Computed values

We ran GGA-PBEsol on ordered Sn0.5Ge0.5 (space group #119) and found that its computed energy gap is 0.0 eV.
When MgZnSe2 (space group P3m1) (P3m1 order with 38% unlike pairs) is calculated with HSE06@PBE, the computed energy gap is 2.8 eV.
When ZrS2 (space group #137) is calculated with DFT-LDA (remark: doubtful), the average high-frequency dielectric constant is 15.91 and the long-wavelength refractive index n∞ averaged over polarisation directions is 3.989. When ZrS2 (CdI2 type, P-3m1) is measured, the electronic permittivity is 9.23 (in the basal plane, 298 K, infrared reflectance). When ZrS2 (P-3m1) is measured, the refractive index is 1.74 (at 589 nm, least principal value).
We ran r²SCAN on KBiO2 (space group R-3m) and found that its lattice parameter along the a axis is 3.592 Å, its c-axis length is 18.71 Å, its crystal density is 6.676 g/cm^3, its mean nearest-neighbour (NN) spacing is 2.518 Å, its distance from potassium to the closest atom in its first coordination shell is 2.778 Å and its longest K bond length in the first coordination shell is 2.778 Å.